Computed values

* In3Ga5Se4S4 [P1], P substituting for S (site 2 of 4), 1 in 8: DFT (LDA) (remark: doubtful) total magnetic moment per cell 0.496 μ_B, maximum local spin moment 0.105 μ_B
* reidite (ZrSiO4) [No. 88], Br_{O} defect, 1 out of 16: PBEsol+SOC total magnetic moment per cell 0.999 μ_B, maximum local spin moment 0.503 μ_B, maximum absolute local orbital moment 0.037 μ_B
* Ta2MoVS8 [No. 25], neutral H_{i} defect, 24 atoms per supercell: HSEsol total magnetic moment per cell 3.965 μ_B, maximum local spin moment 1.160 μ_B
* CsSnSb [No. 186], Si_{Sb} defect, 1 out of 8: PBE0 total magnetic moment per cell 1 μ_B, maximum local spin moment 0.128 μ_B
* cubic ZnTe, Ge_{Te} defect, 1 out of 16: DD-RSH-CAM (remark: doubtful) total magnetic moment per cell 0.250 μ_B, maximum local spin moment 0.057 μ_B
* CuTa2O6 [No. 71], Sn_{Ta} defect, 1 out of 8: EV93 (remark: doubtful: the moment doesn't fit the electron count, so bands are partly filled on this k-mesh) total magnetic moment per cell 2.007 μ_B, maximum local spin moment 0.606 μ_B
* graphite (C) [No. 194], Cl_{C} defect (site 2 of 2), 2.78% Cl doping: DFT-HSE06 (remark: doubtful: a missing or small moment may come from starting with too little spin, or none) total magnetic moment per cell 0.000 μ_B, maximum local spin moment 0.000 μ_B
* Gd2SCl4 [C2/c], neutral S-on-Cl antisite (next to 2 Gd), 28-atom cell: TM total magnetic moment per cell 57 μ_B, maximum local spin moment 6.763 μ_B
* trirutile NiTa2O6, vanadium dopant on a Ta site, 1 out of 8: DFT-PBEsol total magnetic moment per cell 8 μ_B, maximum local spin moment 1.554 μ_B
* InAsS4 [No. 82], Ru_{As} defect, 1 out of 5: DFT-PBEsol total magnetic moment per cell 0.999 μ_B, maximum local spin moment 0.447 μ_B
* RbPt2S3 [R-3m], Co substituting for Pt (6-fold site), 1 in 8: MS1 total magnetic moment per cell 0.999 μ_B, maximum local spin moment 0.778 μ_B
* In3Al5N8 [No. 8], neutral V_{In} defect (site 3 of 3), 48 atoms per supercell: DFT-r2SCAN total magnetic moment per cell 3 μ_B, maximum local spin moment 0.601 μ_B
* alpha-MnMoO4 [C2/m], Co substituting for Mn (site 2 of 2), 1 in 4: r²SCAN+rVV10 (remark: not the ground state) total magnetic moment per cell 18 μ_B, maximum local spin moment 4.230 μ_B
* Ga2S2Te [No. 109], As_{Te} defect, 1 out of 6: DFT (LDA) total magnetic moment per cell 1 μ_B, maximum local spin moment 0.829 μ_B
* CaCo3V4O12 [Im-3], neutral V vacancy, 40-atom cell: DFT-HSE06 (remark: doubtful: the cells may be in different spin or electronic states, so their differences needn't come from the stated change) total magnetic moment per cell 21 μ_B, maximum local spin moment 2.605 μ_B
* BaYF5 [No. 15], Se_{F} defect (2-fold site), 1 out of 20: DFT-r2SCAN total magnetic moment per cell 1 μ_B, maximum local spin moment 0.715 μ_B
* beta-B2O3 [No. 36], Br_{O} defect (3-fold site), 1 out of 18: DFT-PBEsol total magnetic moment per cell 1 μ_B, maximum local spin moment 0.131 μ_B
* LaFe3B4O12 [No. 155], S_{O} defect (site 3 of 3), 4.17% S doping: DFT-PBEsol (remark: not the ground state) total magnetic moment per cell 30 μ_B, maximum local spin moment 3.931 μ_B
* MgZn3O4 [No. 26], N_{O} defect (site 1 of 4), 6.25% N doping: DFT-PBEsol total magnetic moment per cell 1 μ_B, maximum local spin moment 0.477 μ_B
* Ca4IrO6 [No. 167], P_{O} defect, 4.17% P doping: r²SCAN+D3(BJ)-ATM total magnetic moment per cell 1 μ_B, maximum local spin moment 0.459 μ_B
* famatinite-type InGa3P4, neutral P_{Ga} defect (site 1 of 2), 32 atoms per supercell: DFT-PBEsol (remark: doubtful) total magnetic moment per cell 0.214 μ_B, maximum local spin moment 0.030 μ_B
* CaPS3, neutral Ca vacancy in a sheet, 40-atom cell: PBEsol+D3 total magnetic moment per cell 2 μ_B, maximum local spin moment 0.172 μ_B
* GaAl7P8 [P-42m], neutral Al vacancy (site 3 of 4), 64-atom cell: DFT-PBEsol total magnetic moment per cell 2.985 μ_B, maximum local spin moment 0.311 μ_B
* γ-Ni2SiO4, Pt_{Ni} defect, 1 out of 8: BEEF-vdW total magnetic moment per cell 14 μ_B, maximum local spin moment 1.585 μ_B
* antifluorite Mg2Ge, Au_{Mg} defect, 1 out of 16: BLYP+D3 (remark: doubtful) total magnetic moment per cell 0.003 μ_B, maximum local spin moment 0.000 μ_B
* CdIn2O4 [I41/amd], Gd substituting for In, 1 in 8: LDA (VWN) total magnetic moment per cell 7 μ_B, maximum local spin moment 6.869 μ_B
* WMo3S4Se4 [Pmm2], neutral Mo-on-Se antisite (next to 3 Mo), 24-atom cell: r²SCAN+rVV10 total magnetic moment per cell 2 μ_B, maximum local spin moment 1.953 μ_B
* sulphotsumoite (Bi3Te2S), W_{Bi} defect (next to 3 S), 16.7% W doping: LDA (VWN) (remark: doubtful) total magnetic moment per cell 0.000 μ_B, maximum local spin moment 0.000 μ_B
* Sr2AlO3H [I4mm], neutral Sr vacancy (next to 4 H and 5 O), 35-atom cell: r²SCAN+D3(BJ)-ATM total magnetic moment per cell 2 μ_B, maximum local spin moment 0.215 μ_B
* Hg2Zn5S6Te [R3m], Bi substituting for S (site 2 of 6), 1 in 18: HISS (remark: doubtful) total magnetic moment per cell 0.500 μ_B, maximum local spin moment 0.087 μ_B
* CuInGeO4 [No. 9], Ga_{Ge} defect, 1 out of 4: DFT-r2SCAN total magnetic moment per cell 1 μ_B, maximum local spin moment 0.308 μ_B
* Rb3KZn2Ge2 [No. 6], neutral H_{i} defect, 32 atoms per supercell: DFT-r2SCAN (remark: doubtful) total magnetic moment per cell 0.250 μ_B, maximum local spin moment 0.010 μ_B